We ran DFT-r2SCAN on a strontium-on-silicon substitution in beta-trisilicon tetranitride (remark: this charge state isn't settled) and found that its distance from the Sr atom to its nearest neighbour, N (charge -2) is 2.36 Å and its displacement of the Sr atom from the lattice site (charge -2) is 2.25 Å. We ran DFT-r2SCAN on a strontium-on-gallium substitution in wurtzite gallium mononitride in No. 186 and found that its distance from the Sr atom to its nearest neighbour, N (charge +1) is 2.32 Å, its displacement of the Sr atom from the lattice site (charge +1) is 0.09 Å, its distance from the Sr atom to its nearest neighbour, N (charge 0) is 2.28 Å, its displacement of the Sr atom from the lattice site (charge 0) is 0.19 Å, its distance from the Sr atom to its nearest neighbour, N (charge -1) is 2.30 Å and its displacement of the Sr atom from the lattice site (charge -1) is 0.03 Å. We ran DFT-HSE06 on a strontium-on-aluminum substitution in wurtzite aluminium nitride and found that its distance from the Sr atom to its nearest neighbour, N (charge -1) is 2.28 Å and its displacement of the Sr atom from the lattice site (charge -1) is 0.01 Å.